[DFT (r2SCAN)] AlAsC2Nb4 [P-6m2], (11-20)-oriented surface, 8.0 Å thick: work function = 3.8 eV
[SCAN+rVV10] Au2CuNiSn2 [Immm], (010)-oriented surface, 8.3 Å thick: work function = 4.7 eV